Crystal  Space group  Theory  Remark  Result
HgInNpI6  P312  r²SCAN+U  -  magnetic moment 0.44 Bohr magnetons per atom
triclinic Co5RhIr4  P-1  DFT-r2SCAN  metallic, and in good metals electrons carry most of the heat  bulk-to-shear modulus ratio 1.76; longitudinal elastic wave velocity (vl) 5.38 km/s; transverse speed of sound 3.05 km/s; Debye velocity 3.40 km/s; θD 434 K; amorphous limit of the lattice thermal conductivity 1.2 W/(m K)
La5Se6  C2/m  r²SCAN+rVV10  -  bare intraband plasma frequency ħω_p 3.54 eV; smallest principal Drude plasma energy ħω_p 3.18 eV; energy of the lowest plasmon mode 1.56 eV; width of the transparent region above the plasmon frequency 0.13 eV; total solar absorptance of an opaque surface 64 %; VLT (10 nm film) 75 %
monoclinic Ca2Ni3Al9  C2/c  DFT-r2SCAN  -  plasma frequency 3.02 eV; square root of the mean-square Fermi velocity 5.50 ×10⁵ m/s; figure of merit ρ0λ 31.4 ×10⁻¹⁶ Ω m²; smallest intraband plasma frequency 1.98 eV; Drude plasma energy (maximum over directions) 3.43 eV; product of bulk resistivity and mean free path (ρ0λ) along the optimal axis 24.3 ×10⁻¹⁶ Ω m²
orthorhombic Hf2ZrIrAu2Al3  Amm2  DFT-r2SCAN  -  electric field gradient (EFG) Vzz at hafnium nuclei -10.6 ×10²¹ V/m²; Hf quadrupolar asymmetry parameter ηQ 0.39; magnitude of the Hf quadrupole coupling constant 861 MHz; frequency of the uppermost Hf NQR line 182 MHz; electric field gradient (EFG) Vzz at zirconium nuclei -4.73 ×10²¹ V/m²; Zr quadrupolar asymmetry parameter ηQ 0.63
cubic ZnInBi  F-43m  r²SCAN+rVV10  -  interband contribution to ε2 at 3 eV 14; interband contribution to ε2 at 5 eV 3.6
orthorhombic La2Pd4Ga5  Fmmm  DFT-r2SCAN  -  ε′(633 nm) -2.8; imaginary permittivity ε″ at 633 nm 17
Ta2Co2Pd  P4/mbm  DFT-r2SCAN  -  bare intraband plasma frequency ħω_p 2.89 eV; smallest principal Drude plasma energy ħω_p 2.30 eV; energy of the lowest plasmon mode 16.03 eV; total solar absorptance of an opaque surface 44 %; VLT (10 nm film) 19 %; hyperbolic window width 0.00 eV
tetragonal FeCu3  P4/mmm  DFT-r2SCAN  -  n(Fe 3d) per atom summed over filled states 6.7; occupied Fe 3d band center relative to the Fermi level -2.87 eV; n(Cu 3d) per atom summed over filled states 9.8; occupied Cu 3d band center relative to the Fermi level -3.11 eV
orthorhombic Ra2La4CuPtO10  Cmmm  r²SCAN+U  -  average Bader volume of Ra 26.1 Å^3; average Bader volume of La 17.4 Å^3; average Bader volume of Cu 12.1 Å^3; average Bader volume of Pt 18.8 Å^3; average Bader volume of O 13.2 Å^3
rhombohedral Ti3Fe8In  R3m  DFT-r2SCAN  -  ρλ figure of merit along the worst transport axis 23.4 ×10⁻¹⁶ Ω m²; spin polarisation of the current 34 %
CoAl3  P42/mnm  DFT-r2SCAN  -  ρλ figure of merit along the worst transport axis 39.6 ×10⁻¹⁶ Ω m²